formula; system; functional; remark; log10(k_f/s⁻¹) at 200 °C; log10(k_f/s⁻¹) at 300 °C; log10(k_f/s⁻¹) at 400 °C
Si2H6(ads) → SiH3SiH2(ads) + H(ads) on Mo(110) at a F precoverage of 10.7 nm⁻²; in-plane cell area 1.12 nm²; harmonic transition-state theory on optB88-vdW//rev-vdW-DF2; "the same calculation in rev-vdW-DF2 missed its lab check on clean surfaces' barriers; the layer rearranges into a higher form than its reference, and a lower one may exist; an adsorbed state may be short-lived; it may split as it lands; the layer has a lower arrangement that the search missed"; 11.1; 11.3; 11.4